Calculated properties

formula, space group, case, method, remark, result
germanium-I, -, "Cu(Ge) defect, at the measured lattice, charge -1, spin 1, about C3v symmetry, nucleus: Ge with 4 Ge at 2.45 to 2.46 Å, 3.96 Å from the atom with the most spin, mean of 6 alike", HSE, "the ground state is unsure; probably depends on the cell's size; sensitive to the k-mesh; rough, as it's sensitive to the k-mesh; the isotropic part lacks core polarization", a_iso(⁷³Ge) -3.34 MHz; ⁷³Ge dipolar hyperfine constant T (A∥ = a_iso + 2T) -1.24 MHz
"hydroxylated monoclinic HfO2(001), with 7.6 bridging OH per nm²", -, "O atom (in C9H21O3Ti; bonded to C and Ti; one of 2 alike) of the adsorbed product of the step O-H* + Ti(OiPr)4 → O-Ti(OiPr)3* + iPrOH, coverage 0.95 per nm²", HSE06 ΔSCF on r²SCAN+rVV10 geometries, not checked against measurements; the product may have lower forms, core-level O 1s binding-energy shift relative to O bonded to C and Ti in gaseous Ti(OiPr)4 -0.45 eV
Cl transfer from adsorbed SiCl3CH2CHCH2 to the Ni/Si-terminated NiSi(010) surface (unit cell with b < a < c) to give SiCl2CH2CHCH2* and Cl*, -, -, harmonic transition-state theory on rev-vdW-DF2, this method missed its lab check on barriers; the saddle is mainly another motion than the bond's breaking, "200 °C forward rate constant, log10(k/s⁻¹) 7.4; 300 °C forward rate constant, log10(k/s⁻¹) 8.2; 400 °C forward rate constant, log10(k/s⁻¹) 8.8; lg(k_rev/s⁻¹) at 300 °C, site-normalised, unit coverages -1.2; reactive sticking coefficient at 300 °C (log10) 0.0"
"rearranged form of α-cristobalite SiO2(101) with NH2, after replacing 4.9 NH2 per nm² by F", -, "removal of one surface atom as SiF4(g), 1.63 nm² cell", HSE06//r²SCAN+rVV10, "not checked against measurements; a rebuilt layer, which a real surface needn't reach; an upper bound; the surface is metastable, as it has a lower form", "lowest removal energy found among the sites, with any ligands supplied by the surface 7.21 eV"
F⁻-induced In–O bond scission in the In2O3 model cluster In(OH)F(H2O)-OIn(OH)2(H2O) in water, -, "3 additional explicit waters, etchant concentration 1 mol/L, via initial coordination of the entering group to the metal", ωB97M-V/C-PCM//B3LYP-D4, "this method missed its lab check; the change with temperature is unreliable; the metal has fewer neighbors than in many solids, so may react far more easily than its film; the metal may hold too few waters; ωB97M-V's barriers on metals are below measured ones; forms with a further bridge, which can be much lower, were left out", log10 of the per-bond transition state theory rate in s⁻¹ at 80 °C in 1 M etchant 6.9
amorphous InZnO_x (In/Zn = 5/1), -, "H atom (of a hydroxyl; nearest O at 0.979 and 2.71 Å; its O has In at 2.18 Å (which has 4 O), In at 2.32 Å (6 O), In at 2.32 Å (6 O)) at interstitial H (charge -1; as a hydroxyl; nearest metals In at 2.4 Å, In at 2.7 Å, In at 2.8 Å, In at 2.8 Å and Zn at 3.2 Å)", HSE06 on r²SCAN geometries, "such values missed their lab check, which had only other elements; a learned potential made the glass; it may ionize in a larger cell; metals trap two of the electrons, and in HSE06 such forms are almost never as stable as charge +1; includes a lasting rearrangement of the glass", ²H quadrupole coupling constant C_Q 0.265 MHz; asymmetry parameter of the nuclear quadrupole interaction 0.02
"thermal ALD of PtSi on Si-terminated PtSi(011) (axes b < a < c) from Pt(CH3)3Cp, then SiCl4, then H2", -, "doses: 10 Pa for 2 s then 100 Pa for 10 s then 100 Pa for 10 s, with 5 s purges", a mean-field microkinetic model on optB88-vdW//rev-vdW-DF2 (worse than guessing on published processes), "this model missed its lab check; the model has no sink for the precursor's carbon, so any that stays limits growth; saturation is unsure, as dense layers rebuild the surface; no growth of PtSi; that may be false, as this functional puts deposition too far uphill", net growth per cycle of platinum at a deposition temperature of 100 °C 0.00 atoms/nm²; net growth per cycle of silicon at a deposition temperature of 100 °C 0.00 atoms/nm²; net growth per cycle of platinum at a deposition temperature of 200 °C 0.00 atoms/nm²; net growth per cycle of silicon at a deposition temperature of 200 °C 0.00 atoms/nm²
saddle point for the gas-phase Ta(CH3)3ClF + HF → Ta(CH3)3F2 + HCl protonolysis reaction, -, singlet pathway, ωB97X-D3(BJ), -, unsigned imaginary frequency νi 237 cm^-1; sum of Hirshfeld charges on the atoms of the first reactant 0.01 e
P vacancy near the pseudomorphic In0.5Ga0.5P/GaAs(001) interface, -, "In0.5Ga0.5P side of interface 1, d = 6.3 Å, NN = 2 Ga + 2 In", HISS, one site in one model; a metastable level in HSE06; the same calculation in HSE06 missed its lab check, "Et − Ev (+1/0), GaAs 1.06 eV; Et − Ev (0/-1), GaAs 1.18 eV; Et − Ev (-1/-2), GaAs 1.52 eV"
single S adatom on the Ir(100) surface, -, -, RPBE, not checked against measurements, adsorption energy relative to the free atom (negative = bound) -5.390 eV
H2O2* → OOH* + H* on Mo(110) already carrying 3.6 × 10¹⁴ PF3/cm², -, lateral cell area: 1.12 nm², optB88-vdW//rev-vdW-DF2, "the same calculation in rev-vdW-DF2 missed its lab check on clean surfaces' barriers; only an estimate, as no saddle converged; a reactant or product has no intact minimum", energy of the activated complex relative to the reactant in the gas phase -0.99 eV
single H-MoTe2 sheet on a polar single sheet of Ga2Te3 in the α-In2Se3 structure type, -, "2×2 on √3×√3 cells, rotated by 30°, the polar layer strained to fit, as the polar layer's dipole switches from away from H-MoTe2 to toward it", optB86b-vdW, "not checked against measurements; rough, as the gap is nearly or fully closed; sensitive to the choice of valence shells", energy change ΔE 1.49 meV Å⁻²
amorphous InGaZnO_x (In/Ga/Zn molar ratio 4/1/1), -, "Zn atom (with a share of the trapped electrons; neighbours O at 1.93, 1.94 and 2.15 Å; nearest metal In at 2.64 Å; 1.76 Å from the defect) at an O vacancy with one H 3.6 Å away (charge -1; as H on metal; the missing O was bonded to 2 In, 1 Ga and 1 Zn; the metals nearest to the vacant site are Zn at 1.8 Å, In at 1.8 Å, Zn at 2.5 Å, In at 2.7 Å and In at 3.5 Å)", r²SCAN, "not checked against measurements; a learned potential made the glass; it may ionize in a larger cell; metals trap two of the electrons, and in HSE06 such forms are almost never as stable as charge +1; without the cell's charged background, about 0.2 eV higher per unit of positive charge; with the core hole its sign may differ", "initial-state contribution to the Zn 1s binding energy shift from the average over Zn atoms in the defect-free film 0.55 eV; ΔEB(Zn 1s, initial state) with respect to the same site in the defect-free cell 0.20 eV"
monoclinic zirconia, P21/c, "Al(Zr)–Ge(Zr) center, minimum-energy configuration at every charge state", DD-r²SCAN, not checked against measurements, "Ω_rel for q = -3 with EF at the valence-band maximum 11.0 Å^3; relaxation volume for q = -3, EF at the CBM 10.0 Å^3; slope of defect formation energy vs. (001) biaxial tensile strain, charge state -3, Fermi level at VBM -45 meV/%; dE^f/dε under [100] uniaxial tension, charge state -3, EF = EV -208 meV/%"
amorphous GaZnO_x (Ga/Zn = 1/1), -, "O atom (bonded to 4 Zn; 2.83 Å from the defect) at an O vacancy (charge +2; the missing O was bonded to 2 Ga and 2 Zn; nearest metals Ga at 1.9 Å, Zn at 2.2 Å, Zn at 2.3 Å, Ga at 3.3 Å and Zn at 3.6 Å)", HSE06 on r²SCAN geometries, such values missed their lab check; a learned potential made the glass; includes a lasting rearrangement of the glass, ¹⁷O C_Q 3.82 MHz
"NH/η2-CuAl(001) (Al/Cu-terminated, b < c < a setting)", -, lateral cell area: 1.23 nm², r²SCAN+rVV10//rev-vdW-DF2, not checked against measurements; the surface itself rearranges; at best metastable in rev-vdW-DF2, "adlayer formation energy per adsorbate at 8.9/nm², with gaseous NH3 and H2 as reference states -0.72 eV"
cyclo[C(CH2O)CHCHCHCH]_ad + O_ad → cyclo[C(CHO)CHCHCHCH]_ad + OH_ad on the (100) surface of Rh, -, -, rev-vdW-DF2, this method missed its lab check, barrier height from the separately adsorbed reactants 1.23 eV
Cu at the Σ3 (112)[1-10] symmetric tilt grain boundary (coherent twin) in bcc W, -, 1.36 solute atoms per nm², GGA-PBEsol, the same calculation in r2SCAN missed its lab check, "strongest-binding-site segregation energy, relative to the most stable site in bulk W (negative if bound) -0.38 eV"
normal Si–N bond at the polar-face nitrided SiO2/4H-SiC interfaces, -, "0.3 Å into the amorphous SiO2 from interface 1, the Si face, (0001), of 4H-SiC against nitrided SiO2, total charge 0, reaction: among the atoms of Si-N + HCl, a step that breaks Si-C and Cl-H and forms Si-Cl, Si-C and N-H", r²SCAN, "one path at one site in one model; a more direct path may be much lower; more than one step, with one saddle converged; not checked against measurements", "Ea,rev 1.92 eV"
"isolated Ge atom dissolved in a-SiOC (9% C, no H)", -, averaged over the lowest-energy site in each cell, DD-PBE0 on r²SCAN geometries, "not checked against measurements; the glass is a bond-switching model; a charge between them is left out, as it didn't stay on the guest", (0/+2) level relative to the valence band maximum 3.65 eV
gas-phase ligand exchange MoO2(acac)2 + AlCl3 → MoO2(acac)Cl + Al(acac)Cl2, -, acac: acetylacetonate, ωB97M-V//ωB97X-D3(BJ), -, "transmission coefficient κ (Eckart tunneling, highest TS, 100 °C) 1; transmission coefficient κ (Eckart tunneling, highest TS, 200 °C) 1; transmission coefficient κ (Eckart tunneling, highest TS, 300 °C) 1; transmission coefficient κ (Eckart tunneling, highest TS, 400 °C) 1"
subsurface H interstitial in Ti5Si3(0001) (Si/Ti termination), -, "weakest-bound of 5 H_ads per cell (10.4 nm⁻²) taken to its lowest-energy H_sub site ≤ 2.15 Å deep, the rest remaining H_ads", rev-vdW-DF2, -, maximum displacement of a substrate atom due to all H atoms in the supercell 0.24 angstrom; energy cost of the host-lattice distortion caused by all H atoms in the cell together 0.32 eV
beta-silicon nitride, -, "Zn(i) defect, isotropic average, with 1e20 neutral defects per cm³", r²SCAN + T-matrix and Boltzmann transport, "this method missed its lab check; this method makes the pure crystal's conductivity far too high; rough, as an atom is too loosely held to be harmonic", lattice thermal conductivity κL at 200 K 170 W m-1 K-1; lattice thermal conductivity κL at 400 K 88.8 W m-1 K-1; lattice thermal conductivity κL at 600 K 60.2 W m-1 K-1
amorphous In-Ga-Zn oxide (In:Ga:Zn = 1:3:6), -, "Zn atom (bonded to 4 O at 1.92 to 2.04 Å), defect-free, quenched sample 6", HSE06 on r²SCAN geometries, such values missed their lab check; a learned potential made the glass, ⁶⁷Zn quadrupole coupling C_Q (eQV_zz/h) 27.9 MHz